Calculated properties

clean (100) facet of the cubic polymorph of TaN (distorted structure), surface Ta atom (bonded to 5 N, and to O of the adsorbate; 0.6 Å below the adsorbate-free surface's top heavy atom; one of 2 alike) beside intact adsorbed HCOOH, surface coverage 0.65 nm⁻² by r2SCAN+rVV10 (remark: the thin slab distorts; the surface is metastable, as it has a lower form; at best metastable, as a reacted form is lower) → shortest Ta-N bond distance 2.21 Å, d_max(Ta–N) 2.32 Å, bond length between surface Ta and adsorbate O 2.23 Å